Computed values

Crystal & Space group & Case & Method & Remark & Result \\
\hline
HgMoIr2 & P4/mmm, no. 123 & - & SG4 & - & density of electronic states g(E) within roughly 0.4 eV on either side of the Fermi level 0.597 states/eV per atom \\
Hf2Zr3Se10 & C2/m & - & r²SCAN+D3(BJ)-ATM & - & cell volume per atom 25.7 Å³/atom \\
La5NS4 & C2/m, no. 12 & Zr atom occupying a La lattice site (ZrLa) (site 2 of 3), 1 out of 15 & optB88-vdW & - & density of electronic states g(E) within roughly 0.4 eV on either side of the Fermi level 0.397 states/eV per atom \\
Mn4RhCo3 & I4/mmm & (100) surface, 4.0 Å film & AM05 & - & electron work function 3.71 eV \\
Ca2SiTe2Se2 & Cmmm, no. 65 & - & PET-OMat-S (machine-learned potential) & - & θD from the mean sound velocity 223.3 K \\
AgCu2Al & P4mm, no. 99 & neutral Ag-site vacancy (VAg), 32-atom supercell, referenced to the pure elements & LDA & doubtful: it includes the strain energy of another functional's geometry & E_f 1.51 eV \\
Rb3K2AgSb2 & R-3m & (10-10) surface, 8.7 Å film & r2SCAN & - & average distance from each atom to its closest neighbor 3.189 Å; separation of the film's two opposite outermost atomic planes 9.780 Å; minimum distance between any two atoms 2.587 Å \\
L12 Pt3Sn & Pm-3m & Zn substituting for Sn, 11.1% Zn & BEEF-vdW & - & density of electronic states g(E) within roughly 0.4 eV on either side of the Fermi level 0.443 states/eV per atom \\